Simulation summary

Within r2SCAN meta-GGA, Tb5Se4 (space group R-3m) (remark: 4f moments left out; the magnetic order is undecided) is found to have a net magnetic moment μ of 0.0 μB/atom.
Within r2SCAN meta-GGA, Cd₂IrY(112) (space group Cmcm) is found to have a work function φ of 3.8 eV.
Within r2SCAN meta-GGA, B₄Mo₂Ti₃W (space group Amm2) is found to have a net magnetic moment μ of 0.0 μB/atom.
SrTe₂ (space group Pa3̄) was studied in r²SCAN+rVV10, where its volumetric mass density equals 4.70 g/cm^3, its ΔE vs. competing phases equals 121 meV per atom and its cohesive energy Ec equals 3.56 eV per atom.
HfNi₃Si₂ (space group C2/m) was studied in r2SCAN meta-GGA, where its shear modulus μ equals 88 GPa and its modulus of elasticity equals 229 GPa.
Y3Cu2Ga (space group P-3m1) was studied in r²SCAN+rVV10, where its volumetric mass density equals 6.03 g/cm^3, its ΔE vs. competing phases equals 39 meV per atom, its cohesive energy Ec equals 4.43 eV per atom and its density of states at the Fermi energy equals 0.54 per eV per atom.
Within r2SCAN meta-GGA, C₃TaTi₂ (space group C2/c) is found to have a ΔEf of -0.9 eV per atom.
CaCuSn3 (space group Cmmm) was studied in r2SCAN meta-GGA, where its V/N equals 25 Å3/atom.
Within r2SCAN meta-GGA, Al₁₂N₂₄Sc₁₁Tl (space group Pm) is found to have a ΔEf of -1.6 eV per atom.
Within r2SCAN meta-GGA, Zr2VAl3 (space group P63/mmc) is found to have a V/N of 18 Å3/atom.
As₂BaO₈Zr (space group C2/m) was studied in r²SCAN+rVV10, where its bulk modulus equals 53 GPa.
N₄SiSnZn₂(010) (space group Pc) was studied in r2SCAN meta-GGA, where its VBM depth below vacuum equals 5.1 eV.
Within r2SCAN meta-GGA, 2H-AgInO₂(213̄0) (space group P6₃/mmc) is found to have a specific surface energy of 1.0 J/m².
Within the study of a defect (r²SCAN, against HSE06's band edges, with one trapped carrier's self-interaction removed), Y replacing Zr (Y_Zr) in polar orthorhombic O₂Zr is found to have a formation energy of the defect with the Fermi level at mid-gap, under growth conditions that favour it of -0.02 eV and a defect formation energy E_f (most stable site, EF at mid-gap, growth conditions favoring the defect) of -0.02 eV.
Within r²SCAN, against HSE06's band edges, a H interstitial (Hᵢ) in orthorhombic HfO₃Sr (space group Pnma) is found to have a position of the defect's donor level below E_CBM of 1.70 eV, an acceptor ionization energy of 4.15 eV, a deepest defect transition level, from the nearer of the VBM and CBM of 1.70 eV and a ΔE_form(H_i, q = +1, EF = E_VBM) for a H₂ gas reservoir of -1.70 eV.
CaSn₄Te₅ (space group R3̄m) was studied in r2SCAN meta-GGA, where its V/N equals 33 Å3/atom.
Y6ZnBi2 (space group P-62m) was studied in r2SCAN meta-GGA, where its V/N equals 29 Å3/atom.
Within r2SCAN meta-GGA, CoMgNi (space group Amm2) is found to have a lowest E_f (antisite pair) of -0.03 eV.
The (10-10) surface of Zr5Al3N (space group P63/mcm) was studied in r2SCAN meta-GGA, where its specific surface energy equals 1.7 J/m².
Within r²SCAN+rVV10, Rb2Pb2Ge2O7 (space group P-3m1) is found to have a computed band gap of 3.6 eV.
Al₂BiNdO₆ (space group R3) was studied in HSE06 hybrid DFT, where its V/N equals 11 Å3/atom.
Within r2SCAN meta-GGA, hexagonal Pd₂Si is found to have a ΔEf of -0.7 eV per atom. In the lab, it shows a formation enthalpy of -240.2 kJ/mol.
Within r2SCAN meta-GGA, Se₃Y₅(100) (space group Pnma) is found to have a work function φ of 3.0 eV.
The (301) surface of Zr3BeP2 (space group Pnma) was studied in r²SCAN+rVV10, where its specific surface energy equals 2.2 J/m².
GeNb₂ (space group Pnma) was studied in r2SCAN meta-GGA, where its V/N equals 17 Å3/atom.
Within r2SCAN meta-GGA, Co₃Ni₂Y (space group P6/mmm) is found to have a surface energy γ of the lowest-energy face in its most stable termination of 1.45 J/m².
Within r2SCAN meta-GGA, interstitial He in Ni7AsP2 (space group Cc) is found to have a change in the cell's net magnetic moment due to a single helium interstitial of 0.00 Bohr magnetons.
Within r2SCAN meta-GGA, Mn₈Si (space group Fmm2) is found to have a bulk modulus of 84 GPa.
Within r2SCAN meta-GGA, CGa₂Ti₆(101̄0) (space group P3̄m1) is found to have a work function φ of 4.2 eV.
MnOs₃Sc₂ (space group P6₃/mmc) was studied in r2SCAN meta-GGA, where its computed band gap equals 0.0 eV.
NbV3O10 (space group P-4m2) was studied in r²SCAN+rVV10, where its electron polaron level depth (E_CBM − ε_pol) equals 0.84 eV, its self-trapping energy EST for electrons equals 0.23 eV and its small electron polaron binding energy on a metal or metalloid site equals 0.23 eV.
Within r2SCAN meta-GGA, TmSb (space group Fm-3m) is found to have a volumetric mass density of 8.46 g/cm^3, a ΔE vs. competing phases of -316 meV per atom and a density of states at the Fermi energy of 0.11 per eV per atom.